DFT results

Task: estimate the r2SCAN+rVV10 + harmonic transition-state theory on rescaled r2SCAN geometries and vibrations result for He migration by the interstitial mechanism in Mo (Im-3m) (remark: not checked against measurements; rough, as the barrier is comparable to kT; most of the impurity would be trapped at vacancies, so a measured diffusivity would be lower).
Answer: log₁₀ D (D in m²/s) at 100 °C -8.3, log₁₀ D (D in m²/s) at 400 °C -7.8, log₁₀ D (D in m²/s) at 800 °C -7.5, diffusion E_a (local Arrhenius slope, 400 °C) 0.08 eV and log10 of the diffusion pre-exponential factor D_0 (m²/s) at 400 °C -7.2

Q: What does RPBE + harmonic transition-state theory on rescaled r2SCAN geometries and vibrations give for B hopping between interstitial positions in hexagonal Ti2AlC (P63/mmc) (direction of maximum diffusivity, which lies in the (001) plane) (remark: not checked against measurements)?
A: The log₁₀ D (D in m²/s) at 100 °C is -19.3, the log₁₀ D (D in m²/s) at 400 °C is -13.4, the log₁₀ D (D in m²/s) at 800 °C is -10.7, the diffusion E_a (local Arrhenius slope, 400 °C) is 0.98 eV and the log10 of the diffusion pre-exponential factor D_0 (m²/s) at 400 °C is -6.1.

Task: estimate the PBEsol + harmonic transition-state theory on rescaled r2SCAN geometries and vibrations result for an additional Cl atom in a-Ti37Al27C36 (mean of per-cell values, not corrected for tunneling) (remark: not checked against measurements; a site's energy may be too low, if the glass itself settled; a most stable site has a host atom moved to another place, and a lower one may have been missed; mostly host atoms move at a saddle, so the prefactor is poor; for H in metallic glasses such barriers are mostly above the measured ones; a learned potential made the glass; may be off by several orders of magnitude).
Answer: log10 diffusivity (m²/s, 25 °C) -47.3, log10 diffusivity (m²/s, 100 °C) -39.2 and log10 diffusivity (m²/s, 400 °C) -24.9

Task: estimate the r2SCAN+rVV10 + harmonic transition-state theory on rescaled r2SCAN geometries and vibrations result for Cl hopping between interstitial positions in trigonal Ta2N (P-31m) (at rest Cl takes a site of N and pushes that atom out, in the slowest direction, along [001]) (remark: not checked against measurements; the lowest interstitial has a host atom off its site, which may take a high barrier to reach; the small cell strains the saddle, raising its energy; most of the impurity would be trapped at vacancies, so a measured diffusivity would be lower; reaching this path from the most stable site may cost more).
Answer: log₁₀ D (D in m²/s) at 100 °C -33.6, log₁₀ D (D in m²/s) at 400 °C -21.6, log₁₀ D (D in m²/s) at 800 °C -16.0, diffusion E_a (local Arrhenius slope, 400 °C) 2.00 eV and log10 of the diffusion pre-exponential factor D_0 (m²/s) at 400 °C -6.6

Q: What does r2SCAN+rVV10 + harmonic transition-state theory on rescaled r2SCAN geometries and vibrations give for C hopping between interstitial positions in cubic RhAl (Pm-3m) (remark: not checked against measurements)?
A: The log₁₀ D (D in m²/s) at 100 °C is -12.2, the log₁₀ D (D in m²/s) at 400 °C is -9.6, the log₁₀ D (D in m²/s) at 800 °C is -8.4, the diffusion E_a (local Arrhenius slope, 400 °C) is 0.44 eV and the log10 of the diffusion pre-exponential factor D_0 (m²/s) at 400 °C is -6.3.

Q: What does r2SCAN + harmonic transition-state theory give for Cl hopping between interstitial positions in cubic NiAl (Pm-3m) (remark: not checked against measurements; the small cell strains the interstitial, raising its energy; the small cell strains the saddle, raising its energy; most of the impurity would be trapped at vacancies, so a measured diffusivity would be lower)?
A: The log₁₀ D (D in m²/s) at 100 °C is -10.7, the log₁₀ D (D in m²/s) at 400 °C is -9.0, the log₁₀ D (D in m²/s) at 800 °C is -8.3, the diffusion E_a (local Arrhenius slope, 400 °C) is 0.28 eV and the log10 of the diffusion pre-exponential factor D_0 (m²/s) at 400 °C is -7.0.

Q: What does r2SCAN+rVV10 + harmonic transition-state theory on rescaled r2SCAN geometries and vibrations give for N migration by the interstitial mechanism in AuAl2 (Fm-3m) (remark: not checked against measurements)?
A: The log₁₀ D (D in m²/s) at 100 °C is -12.1, the log₁₀ D (D in m²/s) at 400 °C is -9.8, the log₁₀ D (D in m²/s) at 800 °C is -8.7, the diffusion E_a (local Arrhenius slope, 400 °C) is 0.37 eV and the log10 of the diffusion pre-exponential factor D_0 (m²/s) at 400 °C is -7.0.

Q: What does r2SCAN + harmonic transition-state theory give for an additional C atom in a-W2N (mean of per-cell values, not corrected for tunneling) (remark: not checked against measurements; the glass itself settled at a site, which makes this unsure; for H in metallic glasses such barriers are mostly above the measured ones; a learned potential made the glass; may be off by several orders of magnitude)?
A: The log10 diffusivity (m²/s, 25 °C) is -54.0, the log10 diffusivity (m²/s, 100 °C) is -44.4 and the log10 diffusivity (m²/s, 400 °C) is -27.6.

Q: What does r2SCAN+rVV10 + harmonic transition-state theory on rescaled r2SCAN geometries and vibrations give for He migration by the interstitial mechanism in TiSi2 (Fddd) (with a the shortest axis and c the longest, in the slowest direction, along [010]) (remark: not checked against measurements; most of the impurity would be trapped at vacancies, so a measured diffusivity would be lower)?
A: The log₁₀ D (D in m²/s) at 100 °C is -10.0, the log₁₀ D (D in m²/s) at 400 °C is -8.6, the log₁₀ D (D in m²/s) at 800 °C is -8.0, the diffusion E_a (local Arrhenius slope, 400 °C) is 0.22 eV and the log10 of the diffusion pre-exponential factor D_0 (m²/s) at 400 °C is -6.9.

Q: What does r2SCAN + harmonic transition-state theory give for an additional O atom in a-W36Si14N50 (mean of per-cell values, not corrected for tunneling) (remark: not checked against measurements; for H in metallic glasses such barriers are mostly above the measured ones; a learned potential made the glass; may be off by several orders of magnitude)?
A: The log10 diffusivity (m²/s, 25 °C) is -69.9, the log10 diffusivity (m²/s, 100 °C) is -57.1 and the log10 diffusivity (m²/s, 400 °C) is -34.6.

Q: What does PBEsol + harmonic transition-state theory on rescaled r2SCAN geometries and vibrations give for C hopping between interstitial positions in cubic OsAl (Pm-3m) (remark: not checked against measurements)?
A: The log₁₀ D (D in m²/s) at 100 °C is -30.4, the log₁₀ D (D in m²/s) at 400 °C is -19.7, the log₁₀ D (D in m²/s) at 800 °C is -14.7, the diffusion E_a (local Arrhenius slope, 400 °C) is 1.78 eV and the log10 of the diffusion pre-exponential factor D_0 (m²/s) at 400 °C is -6.4.

Task: estimate the PBEsol + harmonic transition-state theory on rescaled r2SCAN geometries and vibrations result for He migration by the interstitial mechanism in TaN (P-6m2) (in the slowest direction, within the (001) plane) (remark: not checked against measurements; most of the impurity would be trapped at vacancies, so a measured diffusivity would be lower).
Answer: log₁₀ D (D in m²/s) at 100 °C -39.8, log₁₀ D (D in m²/s) at 400 °C -24.5, log₁₀ D (D in m²/s) at 800 °C -17.3, diffusion E_a (local Arrhenius slope, 400 °C) 2.55 eV and log10 of the diffusion pre-exponential factor D_0 (m²/s) at 400 °C -5.3